Computed values

At the r2SCAN+rVV10 level, the reaction SiMe2(NMe2)2 → SiC6H18N2(H)* (in which the surface's O-H bond parts, with what it took from the surface in brackets; SiMe2(NMe2)2 = bis(dimethylamino)dimethylsilane) on TiN(111) surface with a full O monolayer at bulk-continuation N sites, one in three O present as O-H (A = 0.93 nm² per cell) (remark: not checked against measurements) shows a reaction energy (from the separated reactants to the adsorbed products) of -1.24 eV. At the r2SCAN meta-GGA level, an O atom (bonded to 1 In and 2 Ga; 3.71 Å from the defect) at interstitial H (charge -1; as a hydroxyl; nearest metals Zn at 2.5 Å, Ga at 2.5 Å, In at 2.6 Å, In at 2.7 Å and Zn at 3.0 Å) in amorphous InGaZnO4 of low density (5.24 g/cm³) (remark: not checked against measurements; a learned potential made the glass; metals trap two of the electrons, and in HSE06 such forms are almost never as stable as charge +1; includes a lasting rearrangement of the glass; without the cell's charged background, about 0.2 eV higher per unit of positive charge; with the core hole its sign may differ) shows an initial-state O 1s binding-energy shift (relative to its element's mean in the defect-free film) of 0.07 eV and an initial-state O 1s binding-energy shift (relative to the same atom without the defect) of -0.16 eV. According to r2SCAN ΔSCF on r2SCAN+rVV10 geometries, a Cl atom (in Cl4Ta; bonded to Ta; one of 2 alike) of the adsorbed product of the step O-H* + TaCl5 → O-TaCl4* + HCl on HfO<sub>2</sub>(001) (monoclinic, hydroxylated, bridging OH at 7.6 nm⁻²) (surface coverage 0.95 nm⁻²) (remark: its lab check passed, but had no case like this; the product may have lower forms) has a core-level Cl 2p3/2 binding energy (from the vacuum level of the adsorbate-free surface, calibrated to one measured line) of 203.81 eV. At the r2SCAN meta-GGA level, wurtzite GaN alloyed with Li and Ti at 12.5% and 25% of the cation sites, respectively (σ = 0, single SQS configuration, Ga<sub>30</sub>Ti<sub>12</sub>Li<sub>6</sub>N<sub>48</sub>) (remark: not checked against measurements) shows a longitudinal sound speed along c at open circuit of 6.98 km/s. According to r2SCAN meta-GGA, interstitial C near the interface of SiO2 on the polar faces of 4H-SiC (4.2 Å into the 4H-SiC from interface 1, the Si face, (0001), of 4H-SiC against SiO2, bonded to 1 C + 2 Si at charge +2, bonded to 1 C + 3 Si at charge -2) (remark: one site in one model; a lower state of another sort isn't counted; its depth differs with its charge; the same calculation in HSE06 missed its lab check) has a transition level above valence band of 4H-SiC (0/-1) of 2.22 eV. According to harmonic transition-state theory on optB88-vdW//rev-vdW-DF2, the reaction Pt(CH2CHCH2)2* + H* → Pt(CH2CHCH2)* + CH3CHCH2* on Si-terminated PtSi(011) (axes b < a < c) (remark: the same calculation in rev-vdW-DF2 missed its lab check on barriers; the saddle is only one stage's, and another may be higher; DFT didn't follow the whole path) has a log10 of the forward rate constant in s⁻¹ (200 °C, per site at unit coverages) of -6.5, a log10 of the forward rate constant in s⁻¹ (300 °C, per site at unit coverages) of -3.1, a log10 of the forward rate constant in s⁻¹ (400 °C, per site at unit coverages) of -0.8 and a log10 of the backward rate constant in s⁻¹ (300 °C, per site at unit coverages) of -2.9. At the r2SCAN on r2SCAN+rVV10 geometries level, a C atom (in C6H10; bonded to 2 H and 2 C; one of 2 alike) of reacted 3-hexyne (inserted into a surface Si-Si bond) on Si(100)-(2×1), with one H on each dimer atom (coverage 0.85 per nm²) (remark: other products may be lower) shows a Bader charge of C (ground state) of 0.05 e, a Bader charge of C (with the core hole, counting its charge) of -1.08 e and an adsorbate's gain of Bader electrons with the core hole (which overstates the charge transfer) of 0.25. According to transition-state theory on rev-vdW-DF2//r2SCAN+rVV10, the reaction [C5H7O2]* + Hf(NEtMe)4 → NEtMe* + [C5H7O2]Hf(NEtMe)3 (Hf(NEtMe)4 = tetrakis(ethylmethylamido)hafnium) at a full inhibitor layer of acetylacetone (enol) (bound by Hacac + NH2* → C5H7O2* + NH3; 3.4 per nm²), less one molecule per cell, on amorphous Si<sub>3</sub>N<sub>4</sub>, surface groups: 4.3 NH<sub>2</sub>/nm² + 4.3 NH/nm² (10 Pa gas pressure, 1.16 nm² cell) (remark: not checked against measurements; crowded by its periodic images; from a constrained structure, not a true saddle; its edge-sharing tetrahedra may be unusually reactive; one patch of a glass that a learned potential made; the final products' energy is unknown; the slab has a lower form; with estimated vibrations) has a log10 of the net rate per site in s⁻¹, ignoring competing reactions (150 °C) of -41.7, a log10 of the net rate per site in s⁻¹, ignoring competing reactions (250 °C) of -34.7 and a log10 of the net rate per site in s⁻¹, ignoring competing reactions (350 °C) of -29.9.